LaScO3 (P3m1) by DFT (LDA) → mean electron effective mass 1.01 m_e